Simulation summary

Formula & Symmetry & Functional & L* & CIELAB a* & b* & Chroma C* \\
\hline
rhombohedral barium palladium zinc boride (Ba2Pd6ZnB) & R-3m & r²SCAN & 78 & 1 & 4 & 4 \\
Sc3Ag2Zn3 & P-62m & r²SCAN & 81 & 0.00 & 12 & 12 \\
monoclinic Mg-Cu-Al compound Mg2Cu2Al3 & C2/m & r²SCAN & 84 & 3 & -3 & 4 \\
La3SiSb & Cmmm & r2SCAN+rVV10 & 75 & -2 & 3 & 3 \\
monoclinic Ni-Au-In compound NiAu5In4 & C2/m & r²SCAN & 84 & 4 & 0.00 & 4 \\
tetragonal Y-Mg-Rh-Sn compound Y2MgRh4Sn3 & P-4m2 & r²SCAN & 78 & -5 & 3 & 6 \\
tetragonal lanthanum rhodium indium arsenide (La2Rh3InAs4) & P-4m2 & r²SCAN & 73 & 0.00 & 2 & 2 \\
monoclinic titanium tantalum selenide (TiTaSe4) & C2/m & r2SCAN+rVV10 & 65 & 7 & 16 & 17 \\
tetragonal Ba-Pd-Au-In compound BaPdAuIn2 & P4/nmm & r²SCAN & 85 & 0.00 & 13 & 13 \\
orthorhombic Ni-Cu compound Ni5Cu & Cmmm & r²SCAN & 86 & 0.00 & 2 & 2 \\
hexagonal yttrium rhodium tin germanide (Y3RhSn3Ge2) & P-62m & r²SCAN & 78 & 3 & 3 & 4 \\
monoclinic Pd-Au compound Pd3Au8 & C2/m & r²SCAN & 80 & 2 & 4 & 5 \\
tetragonal Ca-Pd-Ga compound Ca5PdGa2 & I4/mcm & r²SCAN & 82 & 0.00 & 2 & 2 \\
monoclinic Sr2Tc2Ge2N & C2/m & r²SCAN & 73 & 1 & 3 & 3 \\
rhombohedral Y-Mg-Au-In compound YMg2Au4In & R-3m & r²SCAN & 84 & 2 & -5 & 6 \\
cubic Np-Ni compound NpNi2 & Fd-3m & r²SCAN & 80 & 1 & -1 & 2 \\